F at O's lattice site in an m-HfO2(010) stack between TiN(001) electrodes, N = 9.4×10¹³ cm⁻², 2.1 Å from the electrode's outermost plane at interface 1, site with 3 Hf and 1 Ti bonds
functional: LAK
remark: one site in one model; includes another atom's leaving its site; includes a wider rearrangement of the stack; only its sign was checked against measurements
shift of the electron barrier (positive if the effective work function rises): -0.21 eV